Calculated properties

Calculations on CoSi growth by thermal atomic layer deposition on (100)-oriented, Co/Si-terminated CoSi with alternating exposures to Co(N,N'-dimethylacetamidinato)2 (first) and SiH3N(CH3)2 (second) (doses: 10 Pa for 2 s then 100 Pa for 10 s, with 5 s purges, Me-amd: N,N'-dimethylacetamidinate) with a mean-field microkinetic model on rev-vdW-DF2 (worse than guessing on published processes) (remark: this model missed its lab check; growth from the precursor alone may be false; the precursor already loosens a ligand as it lands; the model has no sink for the precursor's carbon, so any that stays limits growth; no growth of CoSi, with solid C favoured; that may be false, as this functional puts deposition too far uphill; may be a numerical spike; a gap in growth may be false, as a full layer can jam in the model) yield a net Co GPC at 100 °C of 0.00 atoms/nm² and a net Si GPC at 100 °C of 0.00 atoms/nm².
With a mean-field microkinetic model on rev-vdW-DF2 (worse than guessing on published processes), we obtain for an AB-type thermal ALD process for CoSi2 (A = Co(Me-amd)2, B = SiH3N(CH3)2) on CoSi2(111) with Si termination (doses: 10 Pa for 2 s then 100 Pa for 10 s, with 5 s purges, Me-amd: N,N'-dimethylacetamidinate) (remark: this model missed its lab check; growth from the precursor alone may be false; the precursor already loosens a ligand as it lands; the model has no sink for the precursor's carbon, so any that stays limits growth; unlimited, CVD-like growth from an endless supply of gas, with solid C favoured; the amount may depend on the film's assumed reach) a net Co GPC at 400 °C of 120 atoms/nm² and a net Si GPC at 400 °C of 240 atoms/nm².